Simulation summary

Calculations on PaCo2CsO6 (Cmcm, no. 63) with r2SCAN+U yield an average net Bader charge per Cs atom of 0.88 e, an average net Bader charge per Co atom of 1.62 e, an average net Bader charge per Pa atom of 3.03 e and an average net Bader charge per O atom of -1.19 e.
With r2SCAN+rVV10, we obtain for Au2CeRb2Se4 (C2/m, no. 12) an energy above the hull (EAH) of 53 meV per atom, an E_coh of 3.87 eV/atom, a mass density of 6.84 g/cm³ and an energy of formation including the spin-orbit interaction of -1.147 eV/atom.
With r2SCAN, we obtain for Ni5TiP (P4/mmm, no. 123) a ΔEf of -0.5 eV/atom.
With r2SCAN, we obtain for In2Au4AgCa (R-3m, no. 166) an indium 5p occupation number per atom of 2.5 and a centroid of the occupied In 5p PDOS (EF = 0) of -3.40 eV.
Calculations on V3Hf2Ge (P63/mmc, no. 194) with r2SCAN yield a calculated E_gap of 0.0 eV.
Calculations on C12H10CuN6S2 (C2/c, no. 15) with r2SCAN+rVV10 yield a S NQCC (absolute value) of 34.9 MHz and a highest nuclear quadrupole resonance frequency of sulfur of 17.4 MHz.
Calculations on Sn3Fe5Ca3O16 (Pm, no. 6) with r2SCAN+U yield a N_3d(EF) of Ca in states/(eV·Ca atom) of 0.003, a N_3d(EF) of Fe in states/(eV·Fe atom) of 0.27, a N_5s(EF) of Sn in states/(eV·Sn atom) of 0.001, a N_5p(EF) of Sn in states/(eV·Sn atom) of 0.001 and a N_2p(EF) of O in states/(eV·O atom) of 0.011.
Calculations on SnAl3Mg2 (R-3m, no. 166) with r2SCAN yield a reflectance dip wavelength of 590 nm and a reflectivity at the bottom of the spectral dip of 78 %.
Calculations on Ga6PtLa (P4/mmm, no. 123) with r2SCAN yield a mean Bader atomic volume of lanthanum of 23.0 Å³, a mean Bader atomic volume of platinum of 23.3 Å³ and a mean Bader atomic volume of gallium of 17.6 Å³.
With r2SCAN, we obtain for Sc3YS4 (Cmmm, no. 65) a small-sphere absorption in water over the 400–700 nm range of 59 μm²/μm³ and a small-sphere absorption in water over the 700–1350 nm range of 3.1 μm²/μm³.
With r2SCAN shifted to the HSE06 gap, we obtain for Li2MnZrS4 (P2/m) a calculated E_onset − Eg of 0.98 eV, an absorption threshold for vertical transitions at α = 10 μm⁻¹ of 2.35 eV, a direct absorption coefficient at 589 nm of 4.2 per μm and a photovoltaic efficiency limit of a 0.5 μm film from direct optical transitions of 12.1 %.
Calculations on FeBiSe (P21/c, no. 14) with r2SCAN yield an average volume per atom of 22 A^3/atom.
Calculations on Ga3Fe2Y3O12 garnet with r2SCAN+U yield a density-of-states mass of conduction electrons of 6.3 m0, a conduction-band effective DOS at 300 K of 4e+20 per cm³, an energy difference from the first conduction band to the next with the same spin of 0.00 eV, a valence-band hole effective mass of 7.9 m0, a valence band DOS mass of 16 m0 and an effective density of states in the valence band at 300 K of 1.6e+21 per cm³.
With r2SCAN, we obtain for Al2Y5Sb (I4/mcm, no. 140) a G of 26.5 GPa, an elastic modulus of 69.0 GPa, a Poisson coefficient of 0.30, a mass density of 4.73 g/cm³, an inverse volume compressibility of 55.3 GPa and an AU of 3.9.
Calculations on Cr2CaBaO8 (P-3m1, no. 164) with r2SCAN yield an average volume per atom of 17 A^3/atom.
With r2SCAN+U, we obtain for Sr2CoO6H6 (P21/c, no. 14) a ΔEf of -1.8 eV/atom.
With GW (G0W0@r2SCAN), we obtain for Rb2WO4 (C2/m) a calculated E_gap of 7.3 eV.
With r2SCAN, we obtain for Zr3CoZn (C2/m) a small-sphere absorption in water over the 400–700 nm range of 16 μm²/μm³ and a small-sphere absorption in water over the 700–1350 nm range of 4.0 μm²/μm³.
With r2SCAN+U, we obtain for MgV2(PO4)2 (C2/c) an average volume per atom of 11 A^3/atom.
With r2SCAN, we obtain for Sc10Si3As3 (P-62m) (remark: metallic, and in good metals electrons carry most of the heat) a bulk/shear modulus ratio of 1.33, a longitudinal wave velocity of 6.84 km/s, a speed of sound (transverse waves) of 4.19 km/s, a Debye sound velocity vD of 4.62 km/s, a characteristic Debye temperature Θ of 511 K and a minimum lattice thermal conductivity of 1.2 W m-1 K-1.
Calculations on NbCeO4Cl (C2/m, no. 12) with r2SCAN shifted to the HSE06 gap yield an absorption threshold for vertical transitions at α = 1 μm⁻¹ of 2.90 eV, a calculated E_onset − Eg of 0.17 eV, an absorption threshold for vertical transitions at α = 10 μm⁻¹ of 3.11 eV, a direct absorption coefficient at 589 nm of 0.00 per μm and a photovoltaic efficiency limit of a 0.5 μm film from direct optical transitions of 5.9 %.
Calculations on MgCuNa2F6 (P21/c, no. 14) with r2SCAN shifted to the HSE06 gap yield a refractive index n (λ → ∞) of 1.39, an ion-clamped dielectric constant of 1.93, a n(589 nm) of 1.40, an optical anisotropy Δn in the long-wavelength limit of 0.022, an optical birefringence at 589 nm of 0.023 and an Abbe number of 97.
With r2SCAN, we obtain for Be3As2O8 (C2/c, no. 15) a mean Bader atomic volume of beryllium of 1.4 Å³, a mean Bader atomic volume of arsenic of 7.3 Å³ and a mean Bader atomic volume of oxygen of 14.9 Å³.
With r2SCAN, we obtain for Zn5PdSc2 (Cmcm, no. 63) an ε′(633 nm) of -8.5 and an ε″(633 nm) of 15.
With r2SCAN, we obtain for IrSnBi (F-43m) a mean Bader atomic volume of iridium of 24.2 Å³, a mean Bader atomic volume of tin of 21.4 Å³ and a mean Bader atomic volume of bismuth of 24.2 Å³.
Calculations on Ga2Ir3Mg (P4/mmm, no. 123) with r2SCAN yield a mean Bader atomic volume of magnesium of 4.8 Å³, a mean Bader atomic volume of iridium of 20.1 Å³ and a mean Bader atomic volume of gallium of 9.7 Å³.
Calculations on Al2InZr2 (P4/mbm, no. 127) with r2SCAN yield a NN Al–Al separation of 2.48 angstrom, a shortest In–Al distance of 2.78 angstrom and a shortest Zr–Al distance of 2.84 angstrom.
Calculations on Rh6CrMg (P4/mmm, no. 123) with r2SCAN yield an elastic stiffness constant C11 of 310 GPa, an elastic stiffness constant C12 of 169 GPa, an elastic stiffness constant C13 of 167 GPa, an elastic stiffness constant C33 of 303 GPa, an elastic stiffness constant C44 of 138 GPa and an elastic stiffness constant C66 of 151 GPa.
Calculations on Co2NbSc (P4/mmm, no. 123) with r2SCAN yield a scandium 3d occupation number per atom of 1.9, a centroid of the occupied Sc 3d PDOS (EF = 0) of -1.93 eV, a niobium 4d occupation number per atom of 4.4, a centroid of the occupied Nb 4d PDOS (EF = 0) of -2.60 eV, a cobalt 3d occupation number per atom of 7.8 and a centroid of the occupied Co 3d PDOS (EF = 0) of -2.34 eV.
Calculations on Y6GeAs2S3 (C2/m, no. 12) with r2SCAN (remark: metallic, and in good metals electrons carry most of the heat) yield a bulk/shear modulus ratio of 1.47, a longitudinal wave velocity of 5.62 km/s, a speed of sound (transverse waves) of 3.36 km/s, a Debye sound velocity vD of 3.72 km/s, a characteristic Debye temperature Θ of 388 K and a minimum lattice thermal conductivity of 0.84 W m-1 K-1.
Calculations on ZnRh2Mg8 (C2/m, no. 12) with r2SCAN yield a width of the photon-energy range with hyperbolic dispersion of 0.00 eV and an average imaginary part of the interband relative permittivity (800–2500 nm) of 47.
With r2SCAN, we obtain for Cu10LaBa (Pmmm, no. 47) a L* of 78, a color coordinate a* of 5, a CIE 1976 b* coordinate of 4 and a CIELAB chroma of 7.